Simulation summary

1. monoclinic ZrO2, nitrogen–nitrogen defect pair (NO–NO), charge +1, spin 1/2, on the O site with 3 Zr at a mean 2.09 Å and the O site with 3 Zr at a mean 2.09 Å, about C1 symmetry, nucleus: N with 1 N at 1.35 Å and 3 Zr at 2.21 to 2.22 Å, part of the defect, 1.35 Å from the atom with the most spin: r²SCAN on HSE06 geometries (remark: the sign means little, as η is near 1) CQ(¹⁴N) 3.22 MHz
2. monoclinic HfO2, calcium–niobium defect pair (CaHf–NbHf), charge -2, spin 1/2, about C1 symmetry, nucleus: Ca with 7 O at 2.21 to 2.41 Å, part of the defect, 3.26 Å from the atom with the most spin: PBEsol on HSE06 geometries (remark: the isotropic part lacks core polarization) A_iso(⁴³Ca) -0.34 MHz, anisotropic ⁴³Ca hyperfine constant b (A∥ = a + 2b) -0.14 MHz
3. formation of Al(CH2)(CH3)Cl and HF from Al(CH3)2Cl and a free F atom via gas-phase abstraction: r²SCAN-D4//ωB97X-D3(BJ) (remark: the same calculation in ωB97M-V missed its lab check on activation energies; the saddle lies below the separated products) H(TS) − H(separated reactants) at 298 K on the doublet (S = 1/2) surface -207.7 kJ/mol
4. the reaction CuCl* → Cu* + Cl* on Al-terminated θ-CuAl2(001) precovered with 5.5 Cu per nm², 1.46 nm² cell: RPBE//rev-vdW-DF2 (remark: an adsorbed state may be short-lived; the layer has a lower arrangement that the search missed; the surface itself rearranges; the layer rearranges into a lower form than its reference; a lower path, on which other bonds change too, may exist) forward activation barrier from the adsorbed reactant 0.22 eV
5. amorphous Ga-Zn oxide (Ga:Zn = 1:5), Zn atom (bonded to 4 O; 2.58 Å from the defect) at interstitial H (charge -1; as a hydroxyl; nearest metals Zn at 2.5 Å, Zn at 2.5 Å, Zn at 2.6 Å, Zn at 2.6 Å and Zn at 2.9 Å): HSE06 on r²SCAN geometries (remark: such values missed their lab check; a learned potential made the glass; it may ionize in a larger cell; metals trap two of the electrons, and in HSE06 such forms are almost never as stable as charge +1; includes a lasting rearrangement of the glass; the sign means little, as η is near 1) QCC C_Q for Zn-67 -21.4 MHz
6. amorphous indium-zinc oxide (5:1 In:Zn), In atom (bonded to 5 O; 3.51 Å from the defect) at interstitial H (charge +1; as a hydroxyl; nearest metals Zn at 2.5 Å, In at 2.6 Å, In at 2.6 Å, In at 3.0 Å and Zn at 3.2 Å): r²SCAN (remark: such values missed their lab check, which had only other elements; a learned potential made the glass) quadrupole coupling constant C_Q of ¹¹⁵In 117 MHz, quadrupolar asymmetry parameter ηQ 0.53
7. (Ga, V):ZrO2, antipolar orthorhombic Pbca, Ga/(all cations) = 6.25%, V/(all cations) = 6.25%, relaxed lattice parameters and positions (zero stress), one Zr28Ga2V2O64 SQS, no configurational averaging: r²SCAN (remark: not checked against measurements) theoretical energy gap (counting any defect levels) 2.03 eV
8. Ti2CN [I4_1/amd], manganese diffusion via vacancies, ordered compound, not a random alloy, X_Ti–V_Ti pair (X = migrating atom): optB86b-vdW on r²SCAN geometries (remark: not checked against measurements) binding energy of the solute–vacancy pair (positive values mean binding) 0.35 eV
9. amorphous In-Ga-Zn oxide (In:Ga:Zn = 10:1:1), O atom (of a hydroxyl; neighbours In at 2.19 Å (which has 6 O), In at 2.20 Å (4 O); H at 0.992 Å; 0.99 Å from the defect) at interstitial H (charge -1; as a hydroxyl; nearest metals In at 2.7 Å, In at 2.8 Å, In at 2.8 Å, In at 3.0 Å and In at 3.0 Å): r²SCAN ΔSCF (remark: a learned potential made the glass; metals trap two of the electrons, and in HSE06 such forms are almost never as stable as charge +1; includes a lasting rearrangement of the glass; without the cell's charged background, about 0.2 eV higher per unit of positive charge) ΔBE(O 1s) relative to the O mean in the defect-free film 0.53 eV
10. a-In–Ga–Zn–O with cation ratio In:Ga:Zn = 1:2:1, O atom (bonded to 1 In, 1 Ga and 1 Zn; 3.55 Å from the defect) at an O vacancy holding two H (charge +2; as one H on metal and a hydroxyl; the missing O was bonded to 2 Ga and 1 Zn; nearest metals Ga at 1.6 Å, Zn at 2.7 Å, Ga at 2.8 Å, Ga at 2.8 Å and Ga at 3.1 Å): r²SCAN (remark: such values missed their lab check; a learned potential made the glass) NQCC C_Q for ¹⁷O -3.52 MHz, quadrupolar asymmetry parameter ηQ 0.78
11. dissociation of adsorbed SiH3Cl into SiH2Cl* and H* on Si-terminated MoSi2(112) (tetragonal phase) bearing 1.8 C6H6 per nm², 1.65 nm² of surface per periodic cell: harmonic transition-state theory on RPBE//rev-vdW-DF2 (remark: an adsorbed state may be short-lived; DFT didn't follow the whole path) log10 of the backward rate constant in site⁻¹ s⁻¹ at 300 °C and unit coverages 3.3
12. m-Hf0.5Zr0.5O2 (-111) slab in vacuum (P21/c, 6 cation layers), alternating Hf/Zr cation planes, unpassivated, 2 Sc_Hf + 1 V_O per 44 Å² surface cell, dopants in the subsurface (second) cation layer: LDA on r²SCAN+rVV10 geometries (remark: the same calculation in r2SCAN+rVV10 missed its lab check; includes a move of the O vacancy to the surface) ΔE_seg from the slab center, negative if favorable -0.402 eV per Sc